Relaxed structures from a DFT study of Al(CH3)2Cl adsorbed on Al-terminated γ-TiAl(110) precovered with 17.5 F per nm²

They can include metastable forms and reference structures, such as a clean host or a free molecule. Learned potentials proposed many of the starting structures, and made any amorphous part.

A slab (Al48F24Ti36), relaxed in rev-vdW-DF2 with the first 48 atoms held:
108
Lattice="12.1905 0 0 -4.0635 11.2331 0 0 0 25" pbc="T T F"
Al 0 1.404 6
Al 4.064 1.404 6
Al 8.127 1.404 6
Al 0 4.212 6
Al 4.064 4.212 6
Al 8.127 4.212 6
Al 0 7.021 6
Al 4.064 7.021 6
Al 8.127 7.021 6
Al 0 9.829 6
Al 4.064 9.829 6
Al 8.127 9.829 6
Ti 2.032 0 7.404
Ti 6.095 0 7.404
Ti 10.159 0 7.404
Ti 2.032 2.808 7.404
Ti 6.095 2.808 7.404
Ti 10.159 2.808 7.404
Ti -2.032 5.617 7.404
Ti 2.032 5.617 7.404
Ti 6.095 5.617 7.404
Ti -2.032 8.425 7.404
Ti 2.032 8.425 7.404
Ti 6.095 8.425 7.404
Al 0 1.404 8.808
Al 4.064 1.404 8.808
Al 8.127 1.404 8.808
Al 0 4.212 8.808
Al 4.064 4.212 8.808
Al 8.127 4.212 8.808
Al 0 7.021 8.808
Al 4.064 7.021 8.808
Al 8.127 7.021 8.808
Al 0 9.829 8.808
Al 4.064 9.829 8.808
Al 8.127 9.829 8.808
Ti 2.032 0 10.212
Ti 6.095 0 10.212
Ti 10.159 0 10.212
Ti 2.032 2.808 10.212
Ti 6.095 2.808 10.212
Ti 10.159 2.808 10.212
Ti -2.032 5.617 10.212
Ti 2.032 5.617 10.212
Ti 6.095 5.617 10.212
Ti -2.032 8.425 10.212
Ti 2.032 8.425 10.212
Ti 6.095 8.425 10.212
Al 0.001 1.4 11.597
Al 8.18 1.436 11.612
Al 4.056 4.211 11.603
Al 8.078 4.189 11.628
Al 0.011 4.255 11.641
Al 4.1 7.017 11.571
Al 8.085 7 11.613
Al 0.009 9.825 11.629
Al 4.118 9.849 11.572
Al 8.063 9.82 11.57
Al 4.066 1.345 11.668
Al 0.011 7.056 11.704
Ti 2.031 2.794 12.849
Ti 10.097 5.622 12.922
Ti 2.129 5.656 12.924
Ti -2.196 11.16 12.936
Ti 2.257 8.447 12.994
Ti 6.058 8.419 13.042
Ti -2.22 8.47 12.962
Ti 2.177 11.203 12.983
Ti 10.151 0.001 13.051
Ti 5.891 2.85 13.069
Ti 10.392 2.777 13.088
Ti 6.079 5.628 13.066
Al 0.054 9.806 14.217
F 6.932 1.365 14.412
F 9.373 4.299 14.402
Al -0.102 7.053 14.41
F 2.224 1.381 14.537
F 1.88 4.185 14.52
Al 4.056 1.522 14.642
F -1.941 7.027 14.614
F 2.634 6.993 14.596
F -2.774 9.829 14.56
F 2.783 9.846 14.557
Al 0.055 4.058 14.69
Al 7.582 4.314 15.099
Al 7.588 9.884 15.14
Al 8.72 1.338 15.164
Al 4.448 6.935 15.188
Al 4.642 9.812 15.224
Al 11.452 1.58 15.297
Al 4.837 4.003 15.29
Al 7.211 7.032 15.27
F 0.123 11.144 15.525
F 0.043 5.663 15.619
F 0.112 8.463 15.556
F 0.09 0.152 16.037
F 8.158 2.847 15.957
F 3.891 5.375 16.009
F 3.907 2.631 16.126
F 0.248 2.912 16.139
F 8.19 5.725 16.088
F 8.133 8.367 16.058
F 8.081 0.003 16.212
F 3.961 8.403 16.17
F 6.145 9.849 16.334
F 10.121 1.528 16.479
F 6.175 4.127 16.452
F 5.88 6.92 16.465

A slab (Al48F24Ti36), relaxed in rev-vdW-DF2 with the first 48 atoms held:
108
Lattice="12.1905 0 0 -4.0635 11.2331 0 0 0 25" pbc="T T F"
Al 0 1.404 6
Al 4.064 1.404 6
Al 8.127 1.404 6
Al 0 4.212 6
Al 4.064 4.212 6
Al 8.127 4.212 6
Al 0 7.021 6
Al 4.064 7.021 6
Al 8.127 7.021 6
Al 0 9.829 6
Al 4.064 9.829 6
Al 8.127 9.829 6
Ti 2.032 0 7.404
Ti 6.095 0 7.404
Ti 10.159 0 7.404
Ti 2.032 2.808 7.404
Ti 6.095 2.808 7.404
Ti 10.159 2.808 7.404
Ti -2.032 5.617 7.404
Ti 2.032 5.617 7.404
Ti 6.095 5.617 7.404
Ti -2.032 8.425 7.404
Ti 2.032 8.425 7.404
Ti 6.095 8.425 7.404
Al 0 1.404 8.808
Al 4.064 1.404 8.808
Al 8.127 1.404 8.808
Al 0 4.212 8.808
Al 4.064 4.212 8.808
Al 8.127 4.212 8.808
Al 0 7.021 8.808
Al 4.064 7.021 8.808
Al 8.127 7.021 8.808
Al 0 9.829 8.808
Al 4.064 9.829 8.808
Al 8.127 9.829 8.808
Ti 2.032 0 10.212
Ti 6.095 0 10.212
Ti 10.159 0 10.212
Ti 2.032 2.808 10.212
Ti 6.095 2.808 10.212
Ti 10.159 2.808 10.212
Ti -2.032 5.617 10.212
Ti 2.032 5.617 10.212
Ti 6.095 5.617 10.212
Ti -2.032 8.425 10.212
Ti 2.032 8.425 10.212
Ti 6.095 8.425 10.212
Al 0.005 1.399 11.601
Al 4.059 1.366 11.637
Al 8.175 1.434 11.626
Al 4.059 4.217 11.601
Al 8.079 4.183 11.626
Al 0.005 4.25 11.637
Al 4.104 7.022 11.584
Al 8.092 7.005 11.607
Al 4.099 9.845 11.607
Al 8.086 9.828 11.584
Al -0.004 7.034 11.682
Al 0.004 9.816 11.682
Ti 2.032 2.808 12.84
Ti 6.178 0.007 12.917
Ti 10.076 5.61 12.916
Ti 2.132 5.652 12.923
Ti -2.185 8.444 12.944
Ti 2.185 8.406 12.944
Ti -2.132 11.197 12.923
Ti 6.095 8.425 13.039
Ti 5.882 2.844 13.075
Ti 10.373 2.773 13.075
Ti 6.089 5.622 13.056
Ti 6.102 11.228 13.057
F 6.87 1.315 14.431
F 9.384 4.301 14.431
Al -0.122 7.018 14.412
Al 0.122 9.832 14.412
F 2.204 1.425 14.522
F 1.86 4.192 14.522
F -1.96 7.012 14.59
F 2.611 7.012 14.577
F -2.611 9.838 14.577
F 1.96 9.838 14.59
Al 4.029 1.57 14.68
Al 0.035 4.046 14.68
Al 8.669 1.305 15.095
Al 7.585 4.312 15.095
Al 4.447 6.963 15.107
Al 7.743 9.887 15.107
Al 11.422 1.565 15.285
Al 4.833 4.051 15.285
Al 7.217 7.04 15.252
Al 4.973 9.809 15.252
F 0.007 5.643 15.629
F 0 8.425 15.613
F -0.007 11.207 15.629
F 8.127 2.808 15.926
F 0.17 0.182 15.996
F 3.894 5.435 15.996
F 8.229 8.344 16.006
F 3.961 8.505 16.006
F 3.863 2.708 16.135
F 0.201 2.909 16.135
F 8.17 5.728 16.096
F 4.021 11.122 16.096
F 5.867 6.992 16.435
F 6.323 9.858 16.435
F 10.083 1.472 16.45
F 6.172 4.144 16.451

A slab (Al48F24Ti36), relaxed in rev-vdW-DF2 with the first 48 atoms held:
108
Lattice="12.1905 0 0 -4.0635 11.2331 0 0 0 25" pbc="T T F"
Al 0 1.404 6
Al 4.064 1.404 6
Al 8.127 1.404 6
Al 0 4.212 6
Al 4.064 4.212 6
Al 8.127 4.212 6
Al 0 7.021 6
Al 4.064 7.021 6
Al 8.127 7.021 6
Al 0 9.829 6
Al 4.064 9.829 6
Al 8.127 9.829 6
Ti 2.032 0 7.404
Ti 6.095 0 7.404
Ti 10.159 0 7.404
Ti 2.032 2.808 7.404
Ti 6.095 2.808 7.404
Ti 10.159 2.808 7.404
Ti -2.032 5.617 7.404
Ti 2.032 5.617 7.404
Ti 6.095 5.617 7.404
Ti -2.032 8.425 7.404
Ti 2.032 8.425 7.404
Ti 6.095 8.425 7.404
Al 0 1.404 8.808
Al 4.064 1.404 8.808
Al 8.127 1.404 8.808
Al 0 4.212 8.808
Al 4.064 4.212 8.808
Al 8.127 4.212 8.808
Al 0 7.021 8.808
Al 4.064 7.021 8.808
Al 8.127 7.021 8.808
Al 0 9.829 8.808
Al 4.064 9.829 8.808
Al 8.127 9.829 8.808
Ti 2.032 0 10.212
Ti 6.095 0 10.212
Ti 10.159 0 10.212
Ti 2.032 2.808 10.212
Ti 6.095 2.808 10.212
Ti 10.159 2.808 10.212
Ti -2.032 5.617 10.212
Ti 2.032 5.617 10.212
Ti 6.095 5.617 10.212
Ti -2.032 8.425 10.212
Ti 2.032 8.425 10.212
Ti 6.095 8.425 10.212
Al 0.003 1.401 11.607
Al 4.062 4.214 11.581
Al 8.085 4.202 11.604
Al 4.118 7.027 11.56
Al 8.066 6.996 11.58
Al 0 9.811 11.637
Al 4.124 9.846 11.576
Al 8.067 9.818 11.564
Al 4.056 1.339 11.667
Al 8.153 1.435 11.668
Al 0.013 4.263 11.667
Al 0.01 7.036 11.658
Ti 2.054 2.786 12.867
Ti 5.994 2.846 12.935
Ti 2.196 5.688 12.923
Ti -2.186 11.135 12.937
Ti 10.051 5.64 13.009
Ti -2.279 8.398 13.03
Ti 2.262 8.428 13.006
Ti 6.089 8.425 13.024
Ti 2.167 11.168 12.953
Ti 10.124 0.005 13.074
Ti 10.397 2.787 13.106
Ti 6.057 5.615 13.063
Al -0.02 9.685 14.244
Al -0.027 7.032 14.271
F 9.322 4.219 14.433
Al 4.031 1.345 14.53
F 2.161 1.356 14.544
F 1.908 4.23 14.516
F 5.902 1.305 14.59
Al 0.065 4.14 14.65
F 2.74 7.012 14.571
F 9.349 7.011 14.574
F -2.808 9.833 14.574
F 2.755 9.827 14.568
Al 7.528 4.252 15.1
Al 8.938 1.287 15.208
Al 4.796 4.161 15.17
Al 4.572 6.959 15.192
Al 7.508 7.001 15.24
Al 4.603 9.837 15.191
Al 7.556 9.911 15.193
Al 11.563 1.658 15.294
F -0.054 11.042 15.524
F 0.006 5.711 15.602
F 0.028 8.373 15.572
F 3.986 2.639 15.813
F 7.972 2.65 15.8
F 0.096 0.193 16.051
F 0.313 2.986 16.127
F 3.918 5.443 16.084
F 8.039 0.055 16.169
F 8.151 5.561 16.199
F 4.029 8.412 16.169
F 8.089 8.454 16.174
F 6.099 9.945 16.34
F 6.108 4.056 16.378
F 6.024 6.941 16.358
F 10.194 1.653 16.51

A slab (Al48F24Ti36), relaxed in rev-vdW-DF2 with the first 48 atoms held:
108
Lattice="12.1905 0 0 -4.0635 11.2331 0 0 0 25" pbc="T T F"
Al 0 1.404 6
Al 4.064 1.404 6
Al 8.127 1.404 6
Al 0 4.212 6
Al 4.064 4.212 6
Al 8.127 4.212 6
Al 0 7.021 6
Al 4.064 7.021 6
Al 8.127 7.021 6
Al 0 9.829 6
Al 4.064 9.829 6
Al 8.127 9.829 6
Ti 2.032 0 7.404
Ti 6.095 0 7.404
Ti 10.159 0 7.404
Ti 2.032 2.808 7.404
Ti 6.095 2.808 7.404
Ti 10.159 2.808 7.404
Ti -2.032 5.617 7.404
Ti 2.032 5.617 7.404
Ti 6.095 5.617 7.404
Ti -2.032 8.425 7.404
Ti 2.032 8.425 7.404
Ti 6.095 8.425 7.404
Al 0 1.404 8.808
Al 4.064 1.404 8.808
Al 8.127 1.404 8.808
Al 0 4.212 8.808
Al 4.064 4.212 8.808
Al 8.127 4.212 8.808
Al 0 7.021 8.808
Al 4.064 7.021 8.808
Al 8.127 7.021 8.808
Al 0 9.829 8.808
Al 4.064 9.829 8.808
Al 8.127 9.829 8.808
Ti 2.032 0 10.212
Ti 6.095 0 10.212
Ti 10.159 0 10.212
Ti 2.032 2.808 10.212
Ti 6.095 2.808 10.212
Ti 10.159 2.808 10.212
Ti -2.032 5.617 10.212
Ti 2.032 5.617 10.212
Ti 6.095 5.617 10.212
Ti -2.032 8.425 10.212
Ti 2.032 8.425 10.212
Ti 6.095 8.425 10.212
Al -0.005 1.398 11.569
Al 8.168 1.424 11.599
Al 0.002 4.249 11.634
Al 4.048 4.216 11.622
Al 4.081 7.02 11.606
Al 8.111 6.996 11.622
Al -0.004 9.831 11.624
Al 4.12 9.845 11.573
Al 8.073 9.82 11.564
Al 4.05 1.351 11.671
Al 8.121 4.187 11.68
Al 0.006 7.067 11.68
Ti 1.989 2.822 12.865
Ti 10.26 2.75 12.936
Ti 10.132 5.629 12.933
Ti 2.071 5.66 12.921
Ti -2.213 11.172 12.931
Ti 6.102 8.425 13.028
Ti -2.194 8.483 12.952
Ti 2.2 8.501 12.959
Ti 2.191 11.214 12.993
Ti 10.17 0 13.053
Ti 5.889 2.822 13.063
Ti 6.114 5.61 13.067
Al 0.029 9.916 14.226
F 2.158 1.399 14.53
F 6.883 1.368 14.493
Al 0.025 7.094 14.523
Al 4.001 1.543 14.624
Al 0.024 4.195 14.566
F 1.882 4.222 14.552
F 10.353 4.26 14.59
F -1.847 7.07 14.588
F 1.902 7.074 14.597
F 2.796 9.825 14.551
F -2.721 9.85 14.556
Al 8.687 1.333 15.105
Al 7.352 4.336 15.108
Al 7.448 7.024 15.143
Al 7.619 9.833 15.134
Al 11.418 1.391 15.18
Al 4.713 4.033 15.199
Al 4.794 6.916 15.162
Al 4.658 9.795 15.177
F 0.018 8.591 15.56
F 0.062 11.221 15.58
F 0.037 5.67 15.678
F 0.063 2.893 15.836
F 8.271 2.97 15.778
F 3.883 5.509 15.91
F 8.329 5.628 15.963
F 3.999 8.283 16.035
F 0.096 0.097 16.091
F 3.777 2.722 16.078
F 8.264 8.348 16.059
F 4.042 11.21 16.189
F 6.151 9.767 16.311
F 10.102 1.514 16.387
F 6.074 4.078 16.437
F 6.113 6.913 16.439

A slab (Al49C2ClF24H6Ti36), relaxed in rev-vdW-DF2 with the first 48 atoms held:
118
Lattice="12.1905 0 0 -4.0635 11.2331 0 0 0 27.5" pbc="T T F"
Al 0 1.404 6
Al 4.064 1.404 6
Al 8.127 1.404 6
Al 0 4.212 6
Al 4.064 4.212 6
Al 8.127 4.212 6
Al 0 7.021 6
Al 4.064 7.021 6
Al 8.127 7.021 6
Al 0 9.829 6
Al 4.064 9.829 6
Al 8.127 9.829 6
Ti 2.032 0 7.404
Ti 6.095 0 7.404
Ti 10.159 0 7.404
Ti 2.032 2.808 7.404
Ti 6.095 2.808 7.404
Ti 10.159 2.808 7.404
Ti -2.032 5.617 7.404
Ti 2.032 5.617 7.404
Ti 6.095 5.617 7.404
Ti -2.032 8.425 7.404
Ti 2.032 8.425 7.404
Ti 6.095 8.425 7.404
Al 0 1.404 8.808
Al 4.064 1.404 8.808
Al 8.127 1.404 8.808
Al 0 4.212 8.808
Al 4.064 4.212 8.808
Al 8.127 4.212 8.808
Al 0 7.021 8.808
Al 4.064 7.021 8.808
Al 8.127 7.021 8.808
Al 0 9.829 8.808
Al 4.064 9.829 8.808
Al 8.127 9.829 8.808
Ti 2.032 0 10.212
Ti 6.095 0 10.212
Ti 10.159 0 10.212
Ti 2.032 2.808 10.212
Ti 6.095 2.808 10.212
Ti 10.159 2.808 10.212
Ti -2.032 5.617 10.212
Ti 2.032 5.617 10.212
Ti 6.095 5.617 10.212
Ti -2.032 8.425 10.212
Ti 2.032 8.425 10.212
Ti 6.095 8.425 10.212
Al 4.072 1.389 11.577
Al 8.127 1.415 11.638
Al 4.075 4.215 11.602
Al 8.091 4.183 11.61
Al 4.105 7.018 11.602
Al 8.102 7.015 11.607
Al -0.005 9.789 11.646
Al 4.082 9.841 11.619
Al 8.104 9.848 11.602
Al 0.015 1.416 11.653
Al 0.002 4.205 11.679
Al -0.009 7.004 11.686
Ti 6.071 0.045 12.897
Ti 2.128 2.755 12.892
Ti 10.034 5.548 12.947
Ti 2.162 8.376 12.932
Ti -2.01 11.204 12.927
Ti 6.106 11.221 12.933
Ti 6.016 2.816 13.044
Ti 10.163 2.783 12.971
Ti 2.146 5.609 12.95
Ti 6.104 5.626 13.024
Ti -2.173 8.428 12.957
Ti 6.106 8.455 13.085
Al -0.141 6.961 14.437
Al 0.072 9.742 14.439
F 2.45 1.411 14.507
Al 0.053 4.102 14.548
F 10.221 1.377 14.636
F 1.898 4.15 14.57
F 9.468 4.204 14.559
F -1.98 6.982 14.607
F 2.601 7.023 14.578
F -2.633 9.831 14.584
F 1.909 9.781 14.565
Al 4.333 1.396 14.985
Al 7.642 4.22 15.089
Al 4.449 7.045 15.1
Al 7.724 9.85 15.052
Al 7.116 1.408 15.155
Al 4.874 4.137 15.205
Al 4.946 9.799 15.179
Al 7.225 7.078 15.258
F 0.018 8.33 15.646
F 0.075 0.29 15.729
F 0.032 5.617 15.661
F -0.227 10.978 15.723
Al -0.603 1.951 15.827
F 3.997 11.224 15.777
F 8.114 2.663 15.997
F 3.876 2.836 16.036
F 3.932 5.496 15.963
F 8.168 5.724 16.029
F 8.184 8.398 16.101
F 3.939 8.567 16.058
F 5.785 1.187 16.32
F 6.199 4.191 16.415
F 5.874 7.034 16.438
F 6.273 10.067 16.364
F 10.431 1.845 17.186
Cl 0.946 2.457 17.672
H -1.557 4.906 17.927
Al 11.112 2.526 18.79
C 10.472 4.366 18.874
H 9.391 4.402 19.091
H 11.324 0.148 19.722
H -1.214 4.945 19.663
C 11.025 1.124 20.134
H 10.007 1.016 20.54
H 11.69 1.337 20.986

A slab (Al49C2ClF24H6Ti36), relaxed in rev-vdW-DF2 with the first 48 atoms held:
118
Lattice="12.1905 0 0 -4.0635 11.2331 0 0 0 27.5" pbc="T T F"
Al 0 1.404 6
Al 4.064 1.404 6
Al 8.127 1.404 6
Al 0 4.212 6
Al 4.064 4.212 6
Al 8.127 4.212 6
Al 0 7.021 6
Al 4.064 7.021 6
Al 8.127 7.021 6
Al 0 9.829 6
Al 4.064 9.829 6
Al 8.127 9.829 6
Ti 2.032 0 7.404
Ti 6.095 0 7.404
Ti 10.159 0 7.404
Ti 2.032 2.808 7.404
Ti 6.095 2.808 7.404
Ti 10.159 2.808 7.404
Ti -2.032 5.617 7.404
Ti 2.032 5.617 7.404
Ti 6.095 5.617 7.404
Ti -2.032 8.425 7.404
Ti 2.032 8.425 7.404
Ti 6.095 8.425 7.404
Al 0 1.404 8.808
Al 4.064 1.404 8.808
Al 8.127 1.404 8.808
Al 0 4.212 8.808
Al 4.064 4.212 8.808
Al 8.127 4.212 8.808
Al 0 7.021 8.808
Al 4.064 7.021 8.808
Al 8.127 7.021 8.808
Al 0 9.829 8.808
Al 4.064 9.829 8.808
Al 8.127 9.829 8.808
Ti 2.032 0 10.212
Ti 6.095 0 10.212
Ti 10.159 0 10.212
Ti 2.032 2.808 10.212
Ti 6.095 2.808 10.212
Ti 10.159 2.808 10.212
Ti -2.032 5.617 10.212
Ti 2.032 5.617 10.212
Ti 6.095 5.617 10.212
Ti -2.032 8.425 10.212
Ti 2.032 8.425 10.212
Ti 6.095 8.425 10.212
Al -0.008 1.378 11.596
Al 8.145 1.43 11.644
Al -0.001 4.25 11.636
Al 4.069 4.192 11.634
Al 8.101 4.195 11.634
Al 4.095 6.997 11.586
Al 8.092 7.029 11.605
Al 4.077 9.84 11.581
Al 8.083 9.827 11.59
Al 4.076 1.371 11.665
Al 0.01 7.049 11.666
Al 0.029 9.841 11.692
Ti 10.277 2.744 12.948
Ti 2.015 2.786 12.868
Ti 2.1 5.63 12.932
Ti 10.075 5.669 12.866
Ti 2.203 8.408 12.946
Ti -2.156 8.495 12.942
Ti -2.135 11.21 12.931
Ti 6.255 0.031 13.018
Ti 6.133 5.622 13.047
Ti 6.034 8.429 13.038
Ti 6.089 11.177 12.987
Ti 5.982 2.818 13.086
Al -0.113 6.995 14.411
Al 0.13 9.81 14.429
F 2.215 1.405 14.534
F 9.745 4.317 14.507
Al 4.064 1.523 14.623
Al -0.002 4.001 14.605
F 1.819 4.13 14.573
Al 7.888 4.394 14.645
F -1.949 7.044 14.558
F 2.586 6.972 14.566
F 1.972 9.798 14.624
F -2.648 9.89 14.606
F 6.925 1.203 14.835
Al 4.447 6.896 15.056
Al 7.718 9.85 15.073
Al 11.07 1.477 15.236
Al 7.213 6.961 15.217
Al 4.972 9.665 15.247
Al 4.954 3.993 15.331
F -0.073 5.573 15.589
F 0.032 8.377 15.627
F -0.012 11.171 15.645
F 3.897 5.362 15.916
F 8.224 8.286 15.939
F -0.019 0.22 15.956
F 8.095 3.115 15.956
F 8.199 5.652 15.998
F 3.88 2.646 16.084
F -0.202 2.908 16.062
F 3.976 8.351 16.06
Al 8.039 1.357 16.21
F 4.015 10.817 16.271
F 5.904 6.861 16.431
F 6.327 9.767 16.433
F 9.793 1.436 16.615
F 5.845 4.072 16.938
Cl 6.878 1.429 18.113
H 8.696 4.424 18.469
Al 6.238 3.68 18.654
H 3.854 2.83 19.065
C 7.865 4.612 19.166
H 7.699 5.701 19.184
C 4.572 3.445 19.63
H 4.091 4.417 19.823
H 8.199 4.317 20.173
H 4.729 2.964 20.607

A slab (Al49C2ClF24H6Ti36), relaxed in rev-vdW-DF2 with the first 48 atoms held:
118
Lattice="12.1905 0 0 -4.0635 11.2331 0 0 0 27.5" pbc="T T F"
Al 0 1.404 6
Al 4.064 1.404 6
Al 8.127 1.404 6
Al 0 4.212 6
Al 4.064 4.212 6
Al 8.127 4.212 6
Al 0 7.021 6
Al 4.064 7.021 6
Al 8.127 7.021 6
Al 0 9.829 6
Al 4.064 9.829 6
Al 8.127 9.829 6
Ti 2.032 0 7.404
Ti 6.095 0 7.404
Ti 10.159 0 7.404
Ti 2.032 2.808 7.404
Ti 6.095 2.808 7.404
Ti 10.159 2.808 7.404
Ti -2.032 5.617 7.404
Ti 2.032 5.617 7.404
Ti 6.095 5.617 7.404
Ti -2.032 8.425 7.404
Ti 2.032 8.425 7.404
Ti 6.095 8.425 7.404
Al 0 1.404 8.808
Al 4.064 1.404 8.808
Al 8.127 1.404 8.808
Al 0 4.212 8.808
Al 4.064 4.212 8.808
Al 8.127 4.212 8.808
Al 0 7.021 8.808
Al 4.064 7.021 8.808
Al 8.127 7.021 8.808
Al 0 9.829 8.808
Al 4.064 9.829 8.808
Al 8.127 9.829 8.808
Ti 2.032 0 10.212
Ti 6.095 0 10.212
Ti 10.159 0 10.212
Ti 2.032 2.808 10.212
Ti 6.095 2.808 10.212
Ti 10.159 2.808 10.212
Ti -2.032 5.617 10.212
Ti 2.032 5.617 10.212
Ti 6.095 5.617 10.212
Ti -2.032 8.425 10.212
Ti 2.032 8.425 10.212
Ti 6.095 8.425 10.212
Al 0.024 1.396 11.598
Al 4.067 1.365 11.623
Al 8.164 1.431 11.617
Al 0.015 4.247 11.636
Al 4.061 4.215 11.602
Al 4.1 7.021 11.581
Al 8.078 7.008 11.619
Al 8.088 9.829 11.585
Al 4.093 9.858 11.604
Al 8.06 4.172 11.684
Al 0.002 7.038 11.676
Al -0.007 9.82 11.664
Ti 2.083 2.793 12.868
Ti 10.08 5.615 12.882
Ti 2.127 5.652 12.92
Ti 2.192 8.427 12.926
Ti -2.18 8.465 12.942
Ti -2.114 11.225 12.932
Ti 2.055 11.219 12.899
Ti 10.196 0.001 13.028
Ti 10.377 2.747 13.04
Ti 6.037 8.44 13.039
Ti 6.079 5.621 13.092
Ti 5.793 2.815 13.179
F 6.883 1.315 14.324
Al -0.138 6.95 14.412
Al 0.069 9.708 14.367
F 2.27 1.441 14.532
F 1.854 4.21 14.511
F 9.627 4.341 14.525
F -1.979 7.001 14.563
F 2.558 7.065 14.559
F -2.661 9.832 14.571
F 1.889 9.869 14.593
Al 0.05 4.005 14.669
Al 7.79 4.405 14.733
Al 8.64 1.394 15.046
Al 4.404 7.045 15.095
Al 7.718 9.874 15.098
Al 4.07 1.552 15.163
Al 4.965 9.811 15.23
Al 11.395 1.544 15.266
Al 7.162 6.973 15.271
Al 4.813 4.132 15.396
F -0.058 5.57 15.631
F 0.047 8.311 15.613
F -0.344 10.976 15.562
F 7.989 2.932 15.781
F 0.127 0.176 16.012
F 3.839 5.558 15.986
F 8.183 8.3 15.963
F 3.918 8.558 16.03
F 4.045 11.171 15.999
F 0.178 2.882 16.125
F 3.506 2.993 16.148
F 8.086 5.627 16.097
F 10.006 1.591 16.403
F 6.303 9.865 16.428
F 5.833 7.011 16.459
F 5.749 4.093 16.953
Cl 5.478 1.094 17.215
H 8.354 2.563 18.448
Al 5.798 3.008 18.454
H 3.275 3.34 18.865
C 7.629 3.035 19.126
H 7.963 4.073 19.291
C 4.187 3.401 19.478
H 4.227 4.413 19.913
H 7.703 2.52 20.097
H 4.066 2.698 20.318

A slab (Al49C2ClF24H6Ti36), relaxed in rev-vdW-DF2 with the first 48 atoms held:
118
Lattice="12.1905 0 0 -4.0635 11.2331 0 0 0 27.5" pbc="T T F"
Al 0 1.404 6
Al 4.064 1.404 6
Al 8.127 1.404 6
Al 0 4.212 6
Al 4.064 4.212 6
Al 8.127 4.212 6
Al 0 7.021 6
Al 4.064 7.021 6
Al 8.127 7.021 6
Al 0 9.829 6
Al 4.064 9.829 6
Al 8.127 9.829 6
Ti 2.032 0 7.404
Ti 6.095 0 7.404
Ti 10.159 0 7.404
Ti 2.032 2.808 7.404
Ti 6.095 2.808 7.404
Ti 10.159 2.808 7.404
Ti -2.032 5.617 7.404
Ti 2.032 5.617 7.404
Ti 6.095 5.617 7.404
Ti -2.032 8.425 7.404
Ti 2.032 8.425 7.404
Ti 6.095 8.425 7.404
Al 0 1.404 8.808
Al 4.064 1.404 8.808
Al 8.127 1.404 8.808
Al 0 4.212 8.808
Al 4.064 4.212 8.808
Al 8.127 4.212 8.808
Al 0 7.021 8.808
Al 4.064 7.021 8.808
Al 8.127 7.021 8.808
Al 0 9.829 8.808
Al 4.064 9.829 8.808
Al 8.127 9.829 8.808
Ti 2.032 0 10.212
Ti 6.095 0 10.212
Ti 10.159 0 10.212
Ti 2.032 2.808 10.212
Ti 6.095 2.808 10.212
Ti 10.159 2.808 10.212
Ti -2.032 5.617 10.212
Ti 2.032 5.617 10.212
Ti 6.095 5.617 10.212
Ti -2.032 8.425 10.212
Ti 2.032 8.425 10.212
Ti 6.095 8.425 10.212
Al 4.071 1.396 11.578
Al 8.116 1.399 11.622
Al 0.008 4.209 11.648
Al 4.098 4.205 11.573
Al 8.069 4.191 11.585
Al 4.109 7.023 11.59
Al 8.097 7.018 11.605
Al 4.081 9.831 11.621
Al 8.11 9.845 11.61
Al 0.021 1.43 11.674
Al 0.001 6.984 11.698
Al -0.005 9.783 11.652
Ti 6.06 0.047 12.911
Ti 2.152 8.355 12.937
Ti -2.016 11.193 12.924
Ti 6.106 11.207 12.926
Ti 2.145 2.803 12.979
Ti 6.053 2.809 13.025
Ti 10.063 2.817 12.972
Ti 9.978 5.514 12.972
Ti 2.217 5.571 12.999
Ti 6.064 5.625 13.037
Ti -2.158 8.406 12.955
Ti 6.13 8.443 13.097
Al 0.02 4.117 14.259
Al -0.116 6.897 14.419
F 2.52 1.389 14.512
F 2.783 4.215 14.544
Al 0.094 9.706 14.453
F 10.254 1.388 14.591
F 9.328 4.189 14.557
F -1.956 6.946 14.624
F 2.668 7.038 14.589
F -2.567 9.819 14.583
F 1.931 9.76 14.575
Al 4.383 1.319 15.039
Al 7.78 9.86 15.038
Al 7.52 4.209 15.139
Al 7.164 1.392 15.161
Al 4.602 4.192 15.197
Al 4.486 7.069 15.193
Al 5.014 9.821 15.198
Al 7.257 7.106 15.276
F 0.163 5.537 15.572
F 0.046 8.274 15.626
F 0.135 0.321 15.658
Al -0.483 2.013 15.693
F 8.146 0.016 15.796
F -0.219 10.913 15.759
F 3.96 2.722 16.114
F 8.046 2.677 16.069
F 8.107 5.709 16.058
F 8.252 8.41 16.095
F 3.981 8.621 16.084
F 3.97 5.621 16.173
F 5.835 1.084 16.314
F 6.071 4.194 16.337
F 6.357 10.095 16.364
F 5.935 7.123 16.482
F 10.535 1.984 17.052
Cl 1.047 2.556 17.506
H -1.448 5.026 17.824
Al 11.226 2.641 18.654
C -1.571 4.489 18.778
H 9.553 4.544 19.052
H 11.436 0.247 19.546
H -1.014 5.055 19.541
C 11.146 1.217 19.977
H 10.131 1.106 20.39
H -0.371 1.413 20.826
